{"formula": "otherwise Cl-covered Si(001)-2×1 with rebonded SB steps", "case": "reaction Br* + H* → HBr(g) (recombinative desorption) at two neighbouring rebonded atoms at a step's foot (Si-Br and Si-H), 4.73 nm² cell", "xc": "HSE06-D3(BJ)//r²SCAN+rVV10 with a CCSD(T) cluster correction", "remark": "r2SCAN+rVV10 missed its lab check on barriers; the saddle may be that of another motion", "barrier height [eV]": 2.98, "reverse barrier from the adsorbed products [eV]": 0.06}
{"formula": "amorphous SiO2 with 4.1 OH per nm²", "case": "etch step (*O)3Si(OH) + HF(g) → (*O)2SiF(OH) + *OH (HF breaking the Si-O back bond), at a site where one Si atom starts bonded to O at 1.60, O at 1.63, O at 1.64, O at 1.64 Å, 1.45 nm² cell", "xc": "rev-vdW-DF2//r²SCAN+rVV10", "remark": "r2SCAN+rVV10 missed its lab check on barriers; a higher saddle may lie on the way; one patch of a glass that a learned potential made; one site of one small amorphous model; the surface is metastable, as it has a lower form", "intrinsic barrier from the adsorbed state [eV]": 1.23, "energy of the transition state relative to the isolated reactants [eV]": 0.68, "E_b,rev [eV]": 1.76}